Simulation summary

Task: estimate the r2SCAN result for a substitutional Li atom (Li_Ge) (site 2 of 2) in 4H-Ge (P63/mmc, #194) (1.39% Li substitution).
Answer: lattice parameter a 3.997 Å, c-axis lattice parameter 13.20 Å, mean dopant–neighbour distance over the 4 closest atoms 2.442 Å and lattice volume change on a per-atom basis 0.084 %

Task: estimate the r2SCAN result for a substitutional Rh impurity at the Ge site (Rh_Ge) in A15 Nb3Ge (Pm-3n, #223) (25% Rh substitution).
Answer: lattice parameter a 5.144 Å, mean dopant–neighbour distance over the 12 closest atoms 2.909 Å and lattice volume change on a per-atom basis -0.188 %